First-principles data

We ran hybrid DFT (HSE06) on SrCa3Te2S2 (Cmmm) (+1.5% biaxial strain in the (001) plane, other dimensions held) and found that its calculated band gap is 2.8 eV. We ran hybrid DFT (HSE06) on Sr3FeCu2O6 (C2/m) (on the lattice of Ca3FeCu2O6) and found that its net magnetization is 0.3 μ_B/atom. When In6PSb5 (C222, #21) (at 0.5 GPa) is calculated with r2SCANh, the calculated lowest direct band-gap energy E_dir is 0.579 eV. When VMoIrCu (Pmmm, #47) is calculated with DFT (LDA), the calculated band gap is 0.0 eV.